Computed values

Q: What does WC give for WFeZn2 (P4/mmm) (on the lattice of CrFeZn2)?
A: The electronic DOS in a window of about ±0.2 eV centered on the Fermi energy is 0.796 states/eV per atom, the average Fermi velocity is 3.498 10⁵ m/s, the spin polarization around the Fermi energy is -28.67 % and the largest local spin magnetic moment μ_spin is 1.990 μ_B.

Q: What does WC give for Zr2Au2In (P4/mbm)?
A: The electronic DOS in a window of about ±0.2 eV centered on the Fermi energy is 0.620 states/eV per atom.